Computed values

a free-standing (111) film of 2 cation layers cut from polar orthorhombic (Pca21) HfO2, polar axis c, bare
functional: one-shot HSE06 on r2SCAN+rVV10 orbitals and geometries
remark: not checked against measurements; the k-mesh can miss a band edge
ionisation potential at the positive polar surface: 7.20 eV
ionisation potential at the negatively polarised face: 8.02 eV
depth of the conduction band minimum below the vacuum level of the positive polar face: 1.75 eV
E_vac − E_CBM at the negative polar face: 2.58 eV
calculated band-gap energy (counting any surface states): 5.45 eV

a free-standing (-101) film of 6 cation layers cut from monoclinic (P21/c) Hf0.5Zr0.5O2, Hf and Zr in alternate planes, bare
functional: r2SCAN+rVV10
remark: the same calculation in HSE06 missed its lab check; the k-mesh can miss a band edge
bulk-referenced ionization potential (average of the two surfaces): 6.79 eV

substrate-free ZrO2 film 6 cation layers thick, cut parallel to the (110) plane of the tetragonal P42/nmc crystal, indexing cell: 3.6 × 3.6 × 5.2 Å, adsorbates: none
functional: HSE06 on r2SCAN+rVV10 geometries
remark: this method missed its lab check; it may have no barrier to the lower form; only metastable; the k-mesh can miss a band edge
bulk-referenced ionization potential (average of the two surfaces): 8.84 eV